1. Si-H bond cleavage in SiH(SiH3)2-H (Si cluster model) by aqueous NH3, adduct-free direct pathway, 1 M etchant, 3 added explicit waters: ωB97M-V/C-PCM//B3LYP-D4 (remark: this method missed its lab check) Gibbs free energy of the reactant complex relative to the separated reactants at 25 °C 36.1 kJ/mol, free energy at 25 °C of the bond-cleaved intermediate with a new group on the centre, relative to the isolated reactants 163.7 kJ/mol, Gibbs free energy of the product complex relative to the separated reactants at 25 °C 23.3 kJ/mol
2. wurtzite aluminium nitride in P6_3mc, hexagonal, Va_N–O_N complex, charge -1, spin 1/2, about Cs symmetry, nucleus: O with 3 Al at 1.81 to 1.89 Å, part of the defect, 2.54 Å from the atom with the most spin: hybrid DFT (HSE06) smallest-magnitude principal value of the ¹⁷O hyperfine tensor -0.71 MHz, oxygen-17 hyperfine interaction tensor eigenvalue with the middle absolute value -1.76 MHz, ¹⁷O HFC principal value Aii (greatest in magnitude) -2.90 MHz, core correction A1c to the ¹⁷O Fermi-contact hyperfine coupling 0.60 MHz
3. gaseous CoBr(CO)3, name: bromotricarbonylcobalt: binary-encounter-Bethe (BEB) theory on Hartree-Fock orbitals with an ωB97M-V threshold (remark: not checked against measurements; Hartree-Fock's electronic state may differ from DFT's; a ground state's spin is unsure) total electron impact ionisation cross-section at 70 eV 13.4 Å², total electron impact ionisation cross-section at 100 eV 13.6 Å², total electron impact ionisation cross-section at 200 eV 11.6 Å², total electron impact ionisation cross-section at 500 eV 7.35 Å², total electron impact ionisation cross-section at 1000 eV 4.62 Å²
4. clean Si(001)-2×1, reaction NH3(g) → NH2* + H* (dissociative adsorption) at neighbouring atoms of two dimers in one row (bare Ge and bare Ge), 2.36 nm² cell: rev-vdW-DF2//r2SCAN+rVV10 (remark: r2SCAN+rVV10 missed its lab check on barriers; a state with two lone dangling bonds may have a lower, spin-polarized form) ETS relative to separated reactants 0.12 eV, reverse barrier height Eb,rev 0.60 eV
5. tetragonal magnesium difluoride, point defect N_i: DD-RSH-CAM (remark: this charge state isn't settled) nearest-neighbour distance dNN of N (neighbour: F), charge +3 1.31 Å, nearest-neighbour distance dNN of N (neighbour: F), charge +2 1.31 Å, nearest-neighbour distance dNN of N (neighbour: F), charge +1 1.29 Å, nearest-neighbour distance dNN of N (neighbour: F), charge 0 1.39 Å, nearest-neighbour distance dNN of N (neighbour: F), charge -1 1.53 Å, nearest-neighbour distance dNN of N (neighbour: Mg), charge -3 2.03 Å
6. free-standing Al2O3(010) (θ parent phase, C2/m, thickness of 7 cation layers), Miller indices referred to a 11.8 × 2.9 × 5.6 Å cell, clean surface: r2SCAN+rVV10 (remark: this method missed its lab check; it may have no barrier to the lower form; only metastable) interlayer relaxation between cation layers 1 and 2 relative to the bulk (numbered from the surface, averaged over both faces) 6.5 %, interlayer relaxation between cation layers 2 and 3 relative to the bulk (numbered from the surface, averaged over both faces) -1.0 %, interlayer relaxation between cation layers 3 and 4 relative to the bulk (numbered from the surface, averaged over both faces) 0.7 %
7. o-hafnium(IV) oxide in Pca2_1, orthorhombic, H_i–Va_Hf complex, C1-symmetric defect with net charge -3: PBEsol at r2SCAN's lattice length of the defect's H-O bond 0.980 Å, d(H···O) from the defect H to the closest acceptor it faces 2.279 Å
8. surface reaction Ti(N(CH3)2)3(ads) → Ti(N(CH3)2)2(ads) + N(CH3)2(ads) on Al3Ti(110) with Al termination: r2SCAN+rVV10//rev-vdW-DF2 (remark: this method puts whole depositions too far uphill; may include the slab's own magnetism) reaction energy for separately adsorbed reactants and products -0.22 eV